First-principles data

## Mg₄CdIn₂Ga₄O₈(PO₄)₄ (#12)
r²SCAN+rVV10 results
mass per unit volume: 4.84 g/cm³
energy above the lowest-energy combination of other phases: 47 meV atom⁻¹
cohesive energy per atom: 5.21 eV per atom

## Zr3Nb3CN5 (P4mm)
r²SCAN results
bulk modulus B0: 278 GPa

## radium hafnium oxide (RaHfO₃) (#221)
HSE results
theoretical energy band gap: 5.21 eV

## SrAg₂GeS₄ (#40)
the study of doping limits (r²SCAN, against HSE06's band edges) results
n-type doping limit below the conduction band minimum: 1.09 eV

## Ti-Tl-Pb compound TiTlPb (#70)
r²SCAN results
remark: the magnetic order is undecided
net magnetization: 0.00 Bohr magnetons per atom

## Cr₂Sn₃O₈(P₂O₇)₂ (#2)
r²SCAN+rVV10 results
E_form: -2.08 eV per atom

## AlTiO₂(AsO₄) (#5)
HSE results
net magnetization: 0.00 Bohr magnetons per atom

## NbAsO₄ (#62)
r²SCAN+D4 results
shear modulus of elasticity: 47 GPa
E: 112 GPa